Experiment gives unstrained V2O5 (Pmmn) a static permittivity of 14. With r2SCAN meta-GGA, we obtain for shcherbinaite (vanadia) (-0.5% isotropic strain within the (001) plane) an ε_s of 15.6.